First-principles data

Zr₂Sn₂S₄TeSe₃, two-dimensional crystal | GGA-PBE (remark: doubtful: it includes the strain energy of another functional's geometry) | energy of mixing from ZrSnS2Se2 and ZrSnS2Te2 as such sheets -0.032 meV/atom
ZrSnS₂TeSe, two-dimensional crystal | PET-OMat-S (machine-learned potential) | energy of mixing from ZrSnS2Se2 and ZrSnS2Te2 as such sheets 2.168 meV/atom